When monoclinic YInScAlN4 (Cm) is calculated with PET-OMat-S (machine-learned potential), the bulk modulus B0 is 129 GPa.

When monoclinic ordered MgAl0.5In0.5 (P2/m) is calculated with rev-vdW-DF2, the bulk modulus B0 is 42 GPa.

When tetragonal ordered Hf0.25Zr0.75SiS (I4mm) is calculated with PBE, the bulk modulus B0 is 126 GPa.

When B2 ScCu (Pm-3m) is calculated with PBE, the bulk modulus B0 is 89 GPa.